DFT results

PBEsol ΔSCF on r²SCAN+rVV10 geometries gives a Ti atom (in Br2HOTi; bonded to O and 2 Br, and to 2 O of the surface) of the adsorbed product of the step O-TiBr3* + H2O → O-TiBr2(OH)* + HBr (earlier: TiBr4 binds at O-H and loses Br as HBr) on surface-hydroxylated anatase TiO2(001) (4.7 OH_t/nm²) (areal coverage of 0.78 per square nanometer) (remark: its lab check passed, but had no case like this; the real surface's full reconstruction is left out; its calibration, in a metal, may not carry over; the product may have lower forms; less sure for a transition metal in a compound) an E_B(Ti 2p3/2) (adsorbate-free surface E_vac = 0, calibrated to one experimental line) of 462.48 eV.
RPBE ΔSCF on r²SCAN+rVV10 geometries gives a surface Ti atom (bonded to 8 Si, and to Cl and W of the adsorbate; level with the adsorbate-free surface's top heavy atom; one of 2 alike) beside reacted WCl5 (split into Cl4W (on Si and Ti) and Cl (on Ti)) on bare C54-TiSi2(001) (coverage 0.64 per nm²) (remark: its lab check passed, but had no case like this; the thin slab distorts; the surface is metastable, as it has a lower form; its calibration, in a metal, may not carry over; other products may be lower) a Ti 2p3/2 core-level binding energy relative to E_F (calibrated against one experimental peak) of 454.02 eV.